Calculations on Mn$_3$WFe$_2$B$_4$ in Amm2 with SevenNet-l3i5 (machine-learned potential) yield a cell volume per atom of 9.2 Å³/atom. With AM05, we obtain for Hf$_2$CrIr in P4/mmm a cell volume per atom of 16.3 Å³/atom.